Simulation summary

According to r²SCAN, Zn8RuY3 (R3m) has a plasma frequency of 2.76 eV, a rms Fermi velocity of 3.61 ×10⁵ m/s, a resistivity times mean free path of 24.6 ×10⁻¹⁶ Ω m², a lowest plasma frequency of 2.21 eV, a highest plasma frequency of 3.00 eV and a resistivity times mean free path along best axis of 20.9 ×10⁻¹⁶ Ω m².

According to r2SCAN+rVV10, SnP15 (P-1) has a plasma frequency of 1.49 eV, a rms Fermi velocity of 3.87 ×10⁵ m/s, a resistivity times mean free path of 89.6 ×10⁻¹⁶ Ω m², a lowest plasma frequency of 0.60 eV, a highest plasma frequency of 2.40 eV and a resistivity times mean free path along best axis of 35.9 ×10⁻¹⁶ Ω m².

At the r²SCAN level, Zr5Ge3 (P6_3/mcm) shows a plasma frequency of 2.79 eV, a rms Fermi velocity of 3.77 ×10⁵ m/s, a resistivity times mean free path of 25.3 ×10⁻¹⁶ Ω m², a lowest plasma frequency of 2.43 eV, a highest plasma frequency of 3.39 eV and a resistivity times mean free path along best axis of 18.2 ×10⁻¹⁶ Ω m².

According to r²SCAN, AgNbS3 (Cmcm) has a plasma frequency of 0.41 eV, a rms Fermi velocity of 2.26 ×10⁵ m/s, a resistivity times mean free path of 701 ×10⁻¹⁶ Ω m², a lowest plasma frequency of 0.29 eV, a highest plasma frequency of 0.57 eV and a resistivity times mean free path along best axis of 393 ×10⁻¹⁶ Ω m².

According to r²SCAN, Sc6NS5 (C2/m) has a plasma frequency of 3.62 eV, a rms Fermi velocity of 4.37 ×10⁵ m/s, a resistivity times mean free path of 17.2 ×10⁻¹⁶ Ω m², a lowest plasma frequency of 3.19 eV, a highest plasma frequency of 3.95 eV and a resistivity times mean free path along best axis of 15.2 ×10⁻¹⁶ Ω m².

At the r²SCAN level, Ag6CaO8 (Fm-3m) shows a plasma frequency of 2.38 eV, a rms Fermi velocity of 2.66 ×10⁵ m/s and a resistivity times mean free path of 24.1 ×10⁻¹⁶ Ω m².

At the r²SCAN level, Pt2Nb3N (P4_132) shows a plasma frequency of 2.26 eV, a rms Fermi velocity of 1.98 ×10⁵ m/s and a resistivity times mean free path of 20.7 ×10⁻¹⁶ Ω m².

At the r²SCAN level, NiTi3 (Pm-3n) shows a plasma frequency of 2.52 eV, a rms Fermi velocity of 2.02 ×10⁵ m/s and a resistivity times mean free path of 17.5 ×10⁻¹⁶ Ω m².